r²SCAN+rVV10 with HSE06 band edges gives Fd-3m La2Zr2O7(110) on Fd-3m Si(110) a barrier height for holes going from La2Zr2O7 to Si of -3.10 eV and a barrier height for electrons going from Si to La2Zr2O7 of 1.33 eV.